4H-SiC, Cd(Si), 4H polytype, charge +1, spin 3/2, on the hexagonal site of Si, about C3v symmetry, nucleus: C with 3 Si at 1.86 Å and 1 Cd at 2.18 Å, with the most spin, mean of 4 alike
functional: r2SCAN on HSE06 geometries
remark: in a test radical the isotropic part was over 25% off the all-electron value
isotropic ¹³C hyperfine coupling constant: 20.9 MHz
b(¹³C) (where A∥ = a + 2b): 13.0 MHz

gaseous Ag(Me-amd), name: (N,N'-dimethylacetamidinato)silver
functional: G0W0@ωB97X-D3(BJ)//ωB97X-D3(BJ)
remark: not checked against measurements
binding energy of occupied level 13 counted down from the HOMO, degenerate levels counted once: 15.4 eV
binding energy of occupied level 14 counted down from the HOMO, degenerate levels counted once: 15.6 eV
binding energy of occupied level 15 counted down from the HOMO, degenerate levels counted once: 16.4 eV
binding energy of occupied level 16 counted down from the HOMO, degenerate levels counted once: 20.5 eV
binding energy of occupied level 17 counted down from the HOMO, degenerate levels counted once: 22.2 eV
binding energy of occupied level 18 counted down from the HOMO, degenerate levels counted once: 23.0 eV

bare AlN(11-20), neutral As atom on N's site, periodic cell with a 1.07 nm² cross section
functional: r2SCAN+rVV10
mean length of the As atom's bonds to the host (in the top atomic layer): 2.43 Å
mean length of the As atom's bonds to the host (in the second atomic layer): 2.44 Å
mean length of the As atom's bonds to the host (in the third atomic layer): 2.41 Å
mean length of the As atom's bonds to the host (in the fourth atomic layer): 2.40 Å
mean length of the As atom's bonds to the host (in the fifth atomic layer): 2.40 Å

amorphous indium gallium oxide with an atomic In:Ga ratio of 1:5, O atom (bonded to 3 Ga at 1.87 to 2.03 Å), defect-free, melt-quenched sample 5
functional: HSE06 on r2SCAN geometries
remark: such values missed their lab check; a learned potential made the glass
C_Q(¹⁷O): 5.52 MHz

a (001) superlattice of perovskite SrTiO3 and LaScO3, 1 and 1 cation planes in turn, stress-free, space group Pc, pseudocubic axes a ≤ b
functional: PBEsol on r2SCAN+rVV10 geometries
remark: this method missed its lab check
ε∞ along a: 5.37
ε∞ along b: 5.37
ε^∞_cc: 5.38

inward diffusion of O at the W(110) surface, the most weakly bound atom of an adsorbed layer of 5.3 O atoms/nm² (3 per cell), with the others left on the surface, from its most stable site on the surface to that up to 2.15 Å deep
functional: RPBE on rescaled rev-vdW-DF2 geometries
remark: not checked against measurements; the saddle leads to a state with another adatom moved
overall energy barrier without zero-point correction: 4.28 eV

bare In0.5Ga0.5As(110) surface, recoil ejection of Ga from the surface, Ga held by 3 Ga-As bonds to the surface, 0.84 Å below the outermost atom, knocked at 25° to the outward normal with a random open azimuth, 7.027 eV recoil, single trajectory, 1.46 nm² slab cell, 0 K
functional: r2SCAN molecular dynamics
out-of-plane kinetic energy of the gallium atom at 13.35 fs: 5.24 eV
out-of-plane kinetic energy of the gallium atom at 26.7 fs: 4.15 eV
out-of-plane kinetic energy of the gallium atom at 44.28 fs: 3.36 eV
out-of-plane kinetic energy of the gallium atom at 60.37 fs: 3.02 eV
out-of-plane kinetic energy of the gallium atom at 77.48 fs: 2.57 eV
out-of-plane kinetic energy of the gallium atom at 99.28 fs: 2.04 eV

hydrogen-free a-SiOC containing 9 at.% carbon (Si42C10O64 cell), reaction Si-O + HBr → Si-Br + H-O of one molecule with one Si-O bond, for one representative 1.63 Å Si–O bond, attacked Si coordinated by 4 O, leaving O by 2 Si, Si–O–Si angle 134°
functional: transition-state theory on r2SCAN+rVV10
remark: not checked against measurements; the glass is a bond-switching model; the attacked bond doesn't fully break; no tunnelling or back reaction
log₁₀ A (pre-exponential factor A in s⁻¹, with zero-point correction, 25 °C): 10.9
decadic logarithm of the rate coefficient in s⁻¹ for a molecule in the site neighbouring the bond at 400 °C: -5.9
log10(r/s⁻¹) for the per-bond rate r at 400 °C and an equilibrium gas pressure of 1 bar: -10.0
log₁₀ A (pre-exponential factor A in s⁻¹, with zero-point correction, 400 °C): 11.3
decadic logarithm of the rate coefficient in s⁻¹ for a molecule in the site neighbouring the bond at 900 °C: 1.6
log10(r/s⁻¹) for the per-bond rate r at 900 °C and an equilibrium gas pressure of 1 bar: -3.5

Ge•(Si₂Ge) dangling bond near the relaxed Si0.25Ge0.75(001)/SiO2 boundary, 1.4 Å into the Si0.25Ge0.75 from interface 1, total charge 0, reaction: Ge• + NH3 → Ge-NH2 + H
functional: LC-ωPBE
remark: one path at one site in one model; the bonds that change differ from those named; the released atom ends up bonded, not free; an end point may not be fully relaxed; the path dips below its start; not checked against measurements
IS energy referenced to the separated reactants, neutral dangling bond and gas-phase NH3: 0.48 eV

3C-SiC (F-43m) containing 3.0×10²¹ cm⁻³ of substitutional Pb_Si (6.25% of the Si sublattice), periodic charge-neutral doping, pristine r2SCAN lattice constants, SOC not included
functional: r²SCAN
remark: not checked against measurements
ratio of doped to pristine conduction band velocity where EF would lie with one electron per dopant, corrected for the array's zone folding: 0.97
unfolded conduction-band spectral weight at the Fermi level expected for one electron per dopant: 94 %
projection of the conduction band onto Pb atoms at the Fermi energy for one electron per dopant atom: 6.3 %
conduction-band character from the original atom on the dopant site before substitution, at the one-electron-per-dopant Fermi level: 4.7 %

free-standing rutile (P42/mnm) GeO2(101) slab with 6 cation layers, p(2×1), both faces with 2 O replaced by 2 F apiece, per 46 Å² cell
functional: LDA on r2SCAN+rVV10 geometries
remark: not checked against measurements
surface energy γ (mean of both faces, relative to the crystal and free HF and H2O at 0 K): 0.70 J/m²
ΔE vs. bulk rutile (P42/mnm) and free HF, H2O, 0 K: 167.7 meV per cation
substitution energy per O replaced with 2 F, relative to the clean slab, with HF as reactant and H2O as by-product (negative if exothermic): -1.805 eV
abs(E_vac(top face) − E_vac(bottom face)): 0.00 eV

amorphous Ga2O3, O atom (bonded to 3 Ga; 2.89 Å from the defect) (the higher in coupling of 2 such) at an O vacancy holding one H (charge +1; as H on metal; the missing O was bonded to 3 Ga; nearest metals Ga at 1.7 Å, Ga at 1.9 Å, Ga at 2.8 Å, Ga at 2.9 Å and Ga at 3.2 Å)
functional: r²SCAN
remark: such values missed their lab check; a learned potential made the glass
C_Q(¹⁷O): 6.38 MHz
electric field gradient asymmetry parameter: 0.27

fluorinated anatase TiO2(101) (10.3 F nm⁻²), reaction Ti* + 4 F* + 2 SiI4(g) → Ti vacancy + TiF2I2(g) + 2 SiFI3(g) at a top Ti atom (originally bonded to 4 O and 2 F), lateral cell area of 1.16 nm²
functional: r2SCAN+rVV10
remark: this method missed its lab check on which materials etch
overall reaction energy per removed atom: 3.08 eV

In-Ga-Zn oxide (amorphous, 5:1:6 metal atomic ratio), Zn atom (bonded to 5 O; 3.76 Å from the defect) at an O vacancy holding one H (charge +1; as H on metal; the missing O was bonded to 3 In; nearest metals In at 2.1 Å, In at 2.3 Å, In at 2.5 Å, Zn at 3.4 Å and In at 3.5 Å)
functional: r²SCAN
remark: not checked against measurements; a learned potential made the glass; without the cell's charged background, about 0.2 eV higher per unit of positive charge; with the core hole its sign may differ
Zn 1s XPS binding energy shift (initial-state approximation) referenced to the mean of all Zn sites in the defect-free film: 0.06 eV
ΔEB(Zn 1s, initial state) with respect to the same site in the defect-free cell: 0.07 eV

fluorinated (-111) surface of monoclinic HfO2 with 18.3 F atoms per nm², Zr atom (bonded to 3 N and 5 C, and to F of the surface) of intact adsorbed ZrCp(NMe2)3, adsorbed at a surface density of 0.76 × 10¹⁴ per cm²
functional: PBEsol ΔSCF on r2SCAN+rVV10 geometries
remark: its lab check passed, but had no case like this; the surface is metastable, as it has a lower form; partly dissociated, with a bond stretched by over 18%; its calibration, in a metal, may not carry over; a bond of the surface opens; less sure for a transition metal in a compound
Zr 3d5/2 binding energy (referenced to the vacuum level of the adsorbate-free surface, calibrated to one measured line): 187.13 eV

Pt [#225], substitutional Cr (Pt site) at the 1/2⟨110⟩ dislocation of 60° character, b = 1/2⟨110⟩, ξ ∥ ⟨110⟩, (111) glide plane, defect repeated periodically every 8.3 Å along the line
functional: r2SCAN on PBEsol geometries
remark: this method missed its lab check in other metals
Eb to the dislocation, positive if attractive: 0.00 eV

bare α-Al2O3 (0001) substrate, Ta atom (bonded to 4 N, and to O of the surface) of intact adsorbed Ta(NtBu)(NEt2)3, adsorbed at a surface density of 0.73 × 10¹⁴ per cm²
functional: PBEsol ΔSCF on r2SCAN+rVV10 geometries
remark: not checked against measurements; partly dissociated, with a bond stretched by over 18%; less sure for a transition metal in a compound
core-level Ta 4f7/2 binding-energy shift (relative to Ta bonded to 4 N in gaseous Ta(NtBu)(NEt2)3): 1.17 eV

CHF3 on an initially clean (110) surface of GaAs, molecularly adsorbed at 0.74 per nm²
functional: r2SCAN+rVV10
remark: this method missed its lab check
adsorption energy (negative if bound): -0.30 eV

As vacancy near the heterointerface of In0.5Ga0.5P grown pseudomorphically on GaAs(001), 7.7-Å depth into GaAs relative to interface 1, bonded to 4 Ga atoms
functional: HSE06
remark: one site in one model; a metastable level; the defect moves or rebonds away from this site; not converged with the cell's size; this method missed its lab check
thermodynamic charge transition level ε(-2/-3) referenced to the In0.5Ga0.5P valence band maximum: 1.07 eV
trap level (-2/-3) below EC of In0.5Ga0.5P: 0.68 eV

amorphous indium gallium oxide with an atomic In:Ga ratio of 1:1, H atom (neighbours In at 1.85 Å (which has 5 O), In at 2.12 Å (5 O); nearest O at 2.53 and 2.74 Å; H at 2.28 Å) at an O vacancy holding two H (charge 0; as two H on metals; the missing O was bonded to 3 Ga; nearest metals Ga at 1.6 Å, Ga at 2.1 Å, Ga at 2.4 Å, In at 3.3 Å and Ga at 3.4 Å)
functional: HSE06 on r2SCAN geometries
remark: such values missed their lab check, which had only other elements; a learned potential made the glass; includes a lasting rearrangement of the glass
²H quadrupole coupling constant C_Q: 0.037 MHz
electric field gradient asymmetry parameter: 0.67

zinc-blende GaP [F-43m], Ir on Ga's site, net spin 0 μB at charge +2 and 1 μB at charge +1
functional: DD-r2SCAN + one-dimensional multiphonon theory with HSE06 coupling
remark: such values missed their lab check badly, and real capture can be far faster
direct multiphonon hole capture cross-section at 300 K, charge state +1: 9.9e-16 cm²

interstitial O near the orthorhombic Hf0.5Zr0.5O2(100)/amorphous Al2O3 interface, 4.7 Å into the orthorhombic Hf0.5Zr0.5O2 from interface 2, bonded to 1 Hf + 2 Zr at charge 0, bonded to 2 Hf + 2 Zr at charge -2
functional: HSE06
remark: one site in one model; a metastable level; the defect moves or rebonds away from this site; its depth differs with its charge; this method missed its lab check
CTL (0/-1) relative to the o-Hf0.5Zr0.5O2 VBM: 2.84 eV
adiabatic (0/-1) trap level below the orthorhombic Hf0.5Zr0.5O2 conduction band: 2.73 eV
(0/-1) charge transition level above the a-Al2O3 VBM: 2.63 eV
(0/-1) charge transition level below the CBM of amorphous Al2O3: 2.81 eV
CTL (-1/-2) relative to the o-Hf0.5Zr0.5O2 VBM: 1.78 eV
adiabatic (-1/-2) trap level below the orthorhombic Hf0.5Zr0.5O2 conduction band: 3.78 eV

reaction Mo(PhEt)2* → Mo(cyclo[C(CHCH3)CHCHCHCHCH])(PhEt)* + H* on Mo(321) precovered with 9.0 NH per nm², 1.67 nm² cell, PhEt: ethylbenzene
functional: harmonic transition-state theory on RPBE//rev-vdW-DF2
remark: the layer rearranges into a higher form than its reference, and a lower one may exist; the search may have missed a lower arrangement of the layer; may be too fast, as any rise to the separated fragments isn't counted
log10 of the reactive sticking coefficient at 300 °C, neglecting site blocking by the layer: -44.6

tetragonal (P42/nmc) Hf0.5Zr0.5O2 with uncompensated vacancies on 1.56% of the O sites, clamped to the polar phase's (111) plane at -2% biaxial strain, in its own lowest orientation, one quasi-random Hf16Zr16O63 cell
functional: HSE06 on r2SCAN+rVV10 geometries
remark: the same calculation in r2SCAN+rVV10 missed its lab check; the tetragonal cell is distorted, and is tetragonal only on average
energy difference from the polar Pca2_1 film, E − E_film(Pca2_1): 12.3 meV per formula unit

amorphous In-Ga-Zn oxide (In:Ga:Zn = 1:4:1), O atom (of a hydroxyl; neighbours Ga at 2.08 Å (which has 5 O), In at 2.18 Å (5 O), In at 2.38 Å (6 O); H at 0.989 Å; 0.99 Å from the defect) at interstitial H (charge +1; as a hydroxyl; nearest metals Ga at 2.4 Å, Zn at 2.5 Å, In at 2.6 Å, In at 2.8 Å and Zn at 3.4 Å)
functional: LAK with a full core hole on r2SCAN geometries
remark: such values missed their lab check; a learned potential made the glass
shift in the O K-edge absorption threshold with respect to the same atom without the defect: 2.23 eV
E_centroid(with defect) − E_centroid(without defect) for the same atom's O K-edge absorption: 0.83 eV

polar orthorhombic (Pca21) ZrO2 with Y on 3.12% of the cation sites and V on 3.12% of the cation sites, stress-free, single Zr30YVO64 special quasirandom structure, collective polarization reversal through the Pbcm intermediate with oxygen crossing the cation planes
functional: r²SCAN
remark: not checked against measurements
ferroelectric switching energy barrier: 140.1 meV per formula unit
reaction energy of polarization switching, E_final − E_initial, without dopant rearrangement: -0.5 meV per formula unit
Psp (half the switching charge along c): 73.0 μC cm⁻²

intermediate species in the vapor-phase ligand exchange of MoOCl3 with Al(C2H5)3 producing MoO(C2H5)Cl2 and Al(C2H5)2Cl, doublet, with both the old and the new bonds, off the path
functional: PBE0-D3(BJ)//ωB97X-D3(BJ)
remark: not checked against measurements
H_rel (298 K, separated reactants as zero): -115.6 kJ mol⁻¹

β-Si3N4(0001) surface terminated with 6.0 NH2 and 6.0 NH per nm², band of the antisymmetric N-H stretch of weakly hydrogen-bonded NH2 bonded to Si (3 modes per cell) at the reacting site before the step N-H* + Ru(EtCp)(dmpd) → N-Ru(EtCp)* + Hdmpd (dmpd = 2,4-dimethylpentadienyl), lateral cell size 1.5 nm²
functional: rev-vdW-DF2
remark: not checked against measurements
infrared band strength per cell for out-of-plane polarisation: 11 km/mol

zinc-blende ZnS(110) with 1 H2S per top Zn (⅓ dissociated into SH and H), Ti atom (in Cl3Ti; bonded to 3 Cl, and to S of the surface) of the adsorbed product of the step S-H* + TiCl4 → S-TiCl3* + HCl, adsorbed at a surface density of 0.82 × 10¹⁴ per cm²
functional: r2SCAN on r2SCAN+rVV10 geometries
remark: the surface is metastable, as it has a lower form; the product may have lower forms; less sure, as electrons probably drifted into a level that the hole pulls down
Bader charge of Ti with the core hole (hole charge included): 1.60 e
change in adsorbate Bader electron population from the ground state to the core-hole state (overestimates electron transfer): 0.72

MgO, V(Mg)-Na(Mg) complex, charge 0, spin 3/2, about Cs symmetry, nucleus: Mg with 6 O at 2.00 to 2.22 Å, 4.7 Å from the atom with the most spin
functional: r2SCAN on HSE06 geometries
remark: the isotropic part lacks core polarization
²⁵Mg Fermi contact term a_iso: 1.47 MHz
axial component b of the ²⁵Mg hyperfine tensor (A∥ = A_iso + 2b): -0.22 MHz

P42/nmc-phase HfO2 whose cation sites are 6.25% Ca and whose O sites are 3.12% vacant, the vacancies compensating the dopant, εxx = εyy = -2% referred to the polar phase's (001) plane, this phase's own lowest-energy orientation, one SQS realization, Hf30Ca2O62
functional: HSE06 on r2SCAN+rVV10 geometries
remark: the same calculation in r2SCAN+rVV10 missed its lab check; the tetragonal cell is distorted, and is tetragonal only on average
energy difference from the polar Pca2_1 film, E − E_film(Pca2_1): -10.7 meV per formula unit

gaseous InMe(OSiH3), name: methyl(siloxo)indium
functional: binary-encounter-Bethe (BEB) theory on G0W0 levels//ωB97X-D3(BJ)
remark: not checked against measurements
total electron ionization cross section at 8 eV: 0.00113 Å²
total electron ionization cross section at 10 eV: 0.245 Å²
total electron ionization cross section at 12 eV: 0.837 Å²
total electron ionization cross section at 15 eV: 2.44 Å²
total electron ionization cross section at 20 eV: 5.54 Å²
total electron ionization cross section at 30 eV: 9.71 Å²